Crystal & Symmetry & System & Functional & Volume [Å³ per atom] \\
\hline
ordered ZnSe0.25Te0.75 & Pm, #6 & - & GGA-PBEsol & 26.5 \\
Sr2Cl2BrI & R3m, #160 & biaxially strained by +3.6% in the (0001) plane & GGA-PBE & 36.0 \\
ScGa2AlN4 & P-42m, #111 & - & GGA-PBE & 12.2 \\
Ta3Ti2C5 & C2/m, #12 & -1.5% [010] uniaxial strain & MACE-MPA-0 (machine-learned potential) & 10.7 \\